First-principles data

cadmium(II) selenide [Pmmn, orthorhombic], P substitutional on Se (PSe) (site 1 of 2), sublattice concentration 1/12 / SevenNet-0 (machine-learned potential) / substitution energy: 1.11 eV
L12 MnNi3 [Pm-3m] / PBEsol / largest spin moment on one atom: 3.049 μB; vs experimental value: ordered moment = 3.18 μB (for Mn, ordered alloy, average Mn moment)
SnSi$_{7}$Ge$_{8}$ [P-4m2, tetragonal], Al substitutional on Si (AlSi) (site 3 of 4), sublattice concentration 1/14 / LDA (remark: doubtful: it includes the strain energy of another functional's geometry) / substitution energy: 0.21 eV
TlHgInCl$_{6}$ [P312, trigonal], neutral In self-interstitial (In$_{\mathrm{i}}$), 27-site supercell / DD-RSH-CAM (remark: doubtful) / calculated widest gap near the Fermi level: 1.879 eV
Pt$_{3}$SSe$_{3}$Te$_{2}$ [Cm, monoclinic], Sb substitutional on Te (SbTe) (site 2 of 2), sublattice concentration 1/12 / r²SCAN+D3(BJ) / density of states within about 0.4 eV of the Fermi level: 0.212 states/eV per atom
LaPbSbO6 [P312] / r2SCAN (remark: doubtful) / hole mass (harmonic mean over directions): 3.445 m_e
Ba$_{2}$Au$_{3}$Sn$_{4}$Ge [P-4m2, tetragonal] / LDA / density of states within about 0.4 eV of the Fermi level: 0.383 states/eV per atom
Ti$_{2}$Sn(0 0 1) surface [I4/mmm, tetragonal], 9.0 Å thick film / PBEsol / density of states within about 0.2 eV of the Fermi level: 2.395 states/eV per atom
ZnSb$_{2}$Te [R3m, rhombohedral], Br substitutional on Te (BrTe), sublattice concentration 1/7 / BEEF-vdW / substitution energy: -0.38 eV
Ta$_{3}$NbC$_{2}$N$_{2}$(11-20) surface [P-6m2, hexagonal], 6.0 Å thick film / N12 (remark: doubtful: it includes the strain energy of another functional's geometry) / surface energy: 2.95 J/m2
Fe$_{5}$Sn [P-3m1, trigonal], neutral Fe vacancy (VFe) (next to 11 Fe and 3 Sn), 36-site supercell / HSE06 / density of states within about 0.4 eV of the Fermi level: 0.299 states/eV per atom / spin polarisation near the Fermi level: -22.99 % / net spin moment of the cell: 80.43 μB / largest spin moment on one atom: 3.160 μB
MgCdPbHgSe4 [I-4] / LDA / volume: 29.7 Å³/atom
ScInW$_{2}$O$_{8}$ [P-3m1, trigonal], neutral O vacancy (VO) (1-fold site), 36-site supercell / HSE06 / mean outward shift of the defect site's first shell of neighbours: 0.313 Å / largest shift of a host atom: 0.313 Å
rock-salt columbium carbide, Cr substitutional on Nb (CrNb), sublattice concentration 1/16 / HSE06 (remark: doubtful) / net spin moment of the cell: 1.373 μB
ScTiIr(10-10) surface [P-62m, hexagonal], 15.0 Å thick film / LDA / density of states within about 0.2 eV of the Fermi level: 1.219 states/eV per atom
Ti$_{2}$Ag [I4/mmm, tetragonal], Li substitutional on Ag (LiAg), sublattice concentration 1/9 / HSEsol / density of states within about 0.4 eV of the Fermi level: 0.449 states/eV per atom
Ta3WRu2, (101) film, about 9 Å thick ({310} on the underlying cubic axes) / r2SCAN / work function: 4.28 eV
NbW2MoS8 [Imm2], neutral S vacancy (site 3 of 4), 24-atom cell / rVV10 / density of states within about 0.4 eV of the Fermi level: 0.383 states/eV per atom
Zn3TlInSe6 [R3] / WC / energy of mixing from Zn3In2Se6 and Zn3Tl2Se6 in the R3 structure: 0.680 meV/atom
Au3GeSb [P-1] / MACE-MPA-0 (machine-learned potential) (remark: doubtful) / bulk modulus: 70 GPa
Nb$_{2}$Au, film, in (100) orientation,, ~8 Å thick, outermost Nb replaced by Zr / AM05 (remark: doubtful: the average over energy may be far from the value at the Fermi level itself, and can even change the other way) / density of states within about 0.2 eV of the Fermi level: 0.989 states/eV per atom
In$_{2}$AlP$_{3}$(1 1 0) surface [Cmc2$_{1}$, orthorhombic], 4.0 Å thick film / HSE12 / calculated smallest direct gap: 3.325 eV
Pt$_{3}$Cu(11-20) surface [R-3m, rhombohedral], 5.4 Å thick film / r2SCAN / work function: 5.29 eV
YSc2Al2N5 [C2/m] / r2SCAN / volume: 10.9 Å³/atom
In$_{4}$PAs$_{3}$ [P222$_{1}$, orthorhombic], Te substitutional on As (TeAs) (site 3 of 3), sublattice concentration 1/12 / r2SCAN / lattice constant a: 6.113 Å / lattice constant b: 12.20 Å / lattice constant c: 6.116 Å / mean distance from the doped site to its 4 nearest neighbours: 2.895 Å / change in volume per atom: 2.643 %
TaNiSi [R-3m, rhombohedral], Ge substitutional on Si (GeSi), sublattice concentration 1/8 / HSE06 (remark: doubtful: it includes the strain energy of another functional's geometry) / substitution energy: 0.44 eV
CsCl-type IrAl, As substitutional on Ir (AsIr), sublattice concentration 1/16 / r2SCAN / lattice constant a: 3.006 Å / mean distance from the doped site to its 8 nearest neighbours: 2.651 Å / change in volume per atom: 1.284 %
LaMnSbO$_{6}$(11-20) surface [P312, trigonal], 10.2 Å thick film / HSE06 / ionization energy: 7.52 eV
V$_{4}$CrFe$_{3}$ [P4/mmm, tetragonal] / LDA / density of states within about 0.4 eV of the Fermi level: 1.256 states/eV per atom / spin polarisation near the Fermi level: 21.22 % / largest spin moment on one atom: 0.742 μB
Zr$_{2}$Sn(1 0 1) surface [I4/mcm, tetragonal], 10.9 Å thick film / HSE06 / density of states within about 0.2 eV of the Fermi level: 0.511 states/eV per atom
Al4GaSb3Se3 [Pmm2] / r2SCAN / density: 4.163 g/cm³ / mean distance to the nearest neighbour: 2.469 Å / lattice constant a: 4.163 Å / lattice constant b: 12.44 Å / lattice constant c: 6.007 Å / mean distance from Al to its 4 nearest neighbours: 2.546 Å
copper(II) tantalate [P-1, triclinic] / PBEsol+DMFT (remark: not the ground state) / calculated band gap: 3.38 eV; vs experimental value: CuTa2O6 (phase not stated): band gap = 2.4 eV (approximate)